DFT results

According to harmonic transition-state theory on optB88-vdW//rev-vdW-DF2, the reaction Rh(CH2CHCHCH2)(Cp)* → Rh(CH2CHCHCH2)* + (Cp)* on Rh(100) (remark: the same calculation in rev-vdW-DF2 missed its lab check on barriers; it probably has a faster way to split) has a log₁₀(k_−1/s⁻¹), reverse step, per site with θ = 1 for each reacting adsorbate, T = 300 °C of -0.2 and a log10 of the reaction probability per gas-surface collision at 300 °C of 0.0.

At the harmonic transition-state theory on RPBE//rev-vdW-DF2 level, the reaction Si2H6* → SiH3SiH2* + H* on Mo(110) precovered with 7.1 F per nm² (1.12 nm² cell) (remark: the layer rearranges into a higher form than its reference, and a lower one may exist; an adsorbate has partly split) shows a log₁₀(k_−1/s⁻¹), reverse step, per site with θ = 1 for each reacting adsorbate, T = 300 °C of 11.2.

At the harmonic transition-state theory on rev-vdW-DF2 level, the reaction SiCl* → Cl* + Si* on Si-terminated tetragonal WSi2(112) precovered with 12.1 O per nm² (1.24 nm² cell) (remark: this method missed its lab check on clean surfaces' barriers; the surface itself rearranges; the layer rearranges into a higher form than its reference, and a lower one may exist; the barrier may be far too high, as the path may not begin at the reactant's lowest pose; the saddle has no imaginary mode on a rigid slab; may include a further rebuilding of the surface; the products may have a lower form, or attract) shows a log₁₀(k_−1/s⁻¹), reverse step, per site with θ = 1 for each reacting adsorbate, T = 300 °C of 5.6.

At the harmonic transition-state theory on r2SCAN+rVV10//rev-vdW-DF2 level, the reaction Al(CH3)3Cl* → Al(CH3)3* + Cl* on W(110) (remark: the same calculation in rev-vdW-DF2 missed its lab check on barriers; only an estimate, as no saddle converged; further bonds break past the saddle) shows a log₁₀(k_−1/s⁻¹), reverse step, per site with θ = 1 for each reacting adsorbate, T = 300 °C of 10.9.